We ran DFT (PBE) on Sn3Si15Ge16Sb2 (Cm) (dopant pair: middle) and found that its E(pair) − E(isolated defects) is 0.021 eV.

When In2Sc2Cd2O7N (R3m) (pair in the far arrangement) is calculated with DFT (PBE) (remark: doubtful: it includes the strain energy of another functional's geometry), the E(pair) − E(isolated defects) is -0.122 eV.

We ran rev-vdW-DF2 on Te8I (C2) (pair in the far arrangement) (remark: doubtful: the cells may differ in a second way, such as a distortion that only some of them made, so their differences needn't come from the stated change) and found that its E(pair) − E(isolated defects) is -0.197 eV.

When Se8Cl (P1) (close dopant pair) is calculated with DFT (PBE) (remark: doubtful), the E(pair) − E(isolated defects) is -1.883 eV.

When In8RuP6As3 (Cm) (dopant pair: middle) is calculated with DFT (PBEsol), the E(pair) − E(isolated defects) is -0.251 eV.

When Ge9Si25P2 (Cm) (dopant pair: middle) is calculated with r2SCAN meta-GGA (remark: doubtful), the E(pair) − E(isolated defects) is -0.086 eV.

We ran rVV10 on Ge3Sc6Sb6As2Te19 (P31m) (dopant pair: middle) and found that its E(pair) − E(isolated defects) is -0.011 eV.

When Y2Sc4In2CN7 (I-42m) (middle pair) is calculated with SevenNet-0 (machine-learned potential), the E(pair) − E(isolated defects) is 0.141 eV.

When Zn9Te8Cl (Cm) (close pair) is calculated with DFT (PBE) (remark: doubtful: it includes the strain energy of another functional's geometry), the E(pair) − E(isolated defects) is -1.586 eV.

When Al8GeP7 (P-4m2) (pair in the far arrangement) is calculated with rVV10 (remark: doubtful: it includes the strain energy of another functional's geometry), the E(pair) − E(isolated defects) is -0.216 eV.

We ran r2SCAN meta-GGA on Mg2Cd4Zn4TeS9 (R3m) (dopant pair: middle) (remark: doubtful: the cells may differ in a second way, such as a distortion that only some of them made, so their differences needn't come from the stated change) and found that its E(pair) − E(isolated defects) is -1.032 eV.

When Y2Sc2Si2O9F (P1) (middle pair) is calculated with PET-OMat-S (machine-learned potential), the E(pair) − E(isolated defects) is 1.651 eV.

When Si7Sb (R3m) (close dopant pair) is calculated with WC (remark: doubtful: it includes the strain energy of another functional's geometry), the E(pair) − E(isolated defects) is 0.256 eV.

When Si8Ge7S (Cm) (middle pair) is calculated with CHGNet 0.3.0 (machine-learned potential) (remark: doubtful: it relaxed to a cell whose proportions differ from the given one's by over 8%), the E(pair) − E(isolated defects) is -0.005 eV.

We ran rev-vdW-DF2 on Sn2Re2AsS7 (Cm) (pair in the far arrangement) (remark: doubtful: it includes the strain energy of another functional's geometry) and found that its E(pair) − E(isolated defects) is 0.249 eV.

We ran r2SCAN meta-GGA on Zn16Ga2Se3S6Te9 (P1) (close pair) (remark: doubtful: it includes the strain energy of another functional's geometry) and found that its E(pair) − E(isolated defects) is -0.759 eV.